First-principles data

Within ωB97X-D3(BJ), gaseous CoO(OH)2 (name: dihydroxooxocobalt) is found to have a shortest Co-O distance (center to ligand) of 1.577 Å, a longest Co-O distance (center to ligand) of 1.731 Å, a smallest O-Co-O angle of 107 degrees and a largest O-Co-O angle of 145 degrees.